DFT-LDA gives V3CrSe8 [P-3m1] a density of states within about 0.4 eV of the Fermi level of 0.765 states/eV per atom, a spin polarisation near the Fermi level of -6.86 % and a largest spin moment on one atom of 2.157 μB. HSE06 hybrid DFT gives MgWRh2 [Cmmm] a density of states within about 0.4 eV of the Fermi level of 0.470 states/eV per atom. optB88-vdW gives ZrCo3Al2 [P4/mmm] a density of states within about 0.4 eV of the Fermi level of 0.658 states/eV per atom. rVV10 predicts that TaSe2 [R-3m] has a density of states within about 0.4 eV of the Fermi level of 0.515 states/eV per atom. r2SCAN meta-GGA predicts that AgNi2Ga [P4/mmm] has a density of states within about 0.4 eV of the Fermi level of 0.487 states/eV per atom and a highest zone-centre vibration of the computed cell of 268.8 cm⁻¹. r2SCAN meta-GGA gives B4Al2PSb5 [P3m1] a density of states within about 0.4 eV of the Fermi level of 0.116 states/eV per atom. HSE06 hybrid DFT gives V3Mo [C2/m] a density of states within about 0.4 eV of the Fermi level of 0.832 states/eV per atom. r2SCAN meta-GGA predicts that TiSn3Se8 [P2/m] ([100] axis strained by +3.6%, remaining dimensions unchanged) has a density of states within about 0.4 eV of the Fermi level of 0.234 states/eV per atom. DFT (PBEsol) gives Mn2FeCoNi8 [Fmmm] (remark: not the ground state) a density of states within about 0.4 eV of the Fermi level of 1.314 states/eV per atom, a spin polarisation near the Fermi level of 2.26 %, a shear modulus (Hill average) of 103.3 GPa, a Young's modulus (Hill average) of 262.4 GPa, a highest zone-centre vibration of the computed cell of 304.6 cm⁻¹ and a largest spin moment on one atom of 2.712 μB. HSE06 hybrid DFT predicts that HfCu [Cmme] has a density of states within about 0.4 eV of the Fermi level of 0.430 states/eV per atom. rev-vdW-DF2 predicts that LaZrPb [P4/nmm] has a density of states within about 0.4 eV of the Fermi level of 1.219 states/eV per atom. TPSS predicts that AlB2-type NbB2 [P6/mmm] has a density of states within about 0.4 eV of the Fermi level of 0.351 states/eV per atom. DFT (PBEsol) gives AlB2-type ScZn2 a density of states within about 0.4 eV of the Fermi level of 0.685 states/eV per atom, a shear modulus (Hill average) of 57.68 GPa, a Young's modulus (Hill average) of 141.8 GPa, a highest zone-centre vibration of the computed cell of 253.3 cm⁻¹, a Poisson's ratio (Hill average) of 0.229 and a longitudinal speed of sound in a polycrystal of 5.303 km/s. vdW-DF-cx gives Ag2CuAl [P4/mmm] a density of states within about 0.4 eV of the Fermi level of 0.294 states/eV per atom. HSE06 hybrid DFT gives Fe2IrAu [C2/m] a density of states within about 0.4 eV of the Fermi level of 0.371 states/eV per atom and a spin polarisation near the Fermi level of -54.82 %. DFT (PBEsol) predicts that Ba2Zn4Bi3P [C222] has a density of states within about 0.4 eV of the Fermi level of 0.303 states/eV per atom, a highest zone-centre vibration of the computed cell of 208.3 cm⁻¹ and an energy of mixing from BaZn2Bi2 and BaZn2P2 in the I4/mmm structure of 34.56 meV/atom.